{"formula": "water-solvated [Cd(H3SiO4)(OH)(H2O)4] complex", "case": "distorted octahedral, singlet, ligand bound by 1 O, protonated at O ×3; ligand, in any protonation state: silicate", "xc": "B3LYP-D4/C-PCM with no outer waters", "highest harmonic wavenumber [cm-1]": 3830}
{"formula": "aqueous [Ru(C2O4)(OH)(H2O)3]⁻ ion", "case": "octahedral, singlet, ligand bound by 2 carboxyl O; ligand, in any protonation state: oxalate", "xc": "B3LYP-D4/C-PCM with no outer waters", "highest harmonic wavenumber [cm-1]": 3809}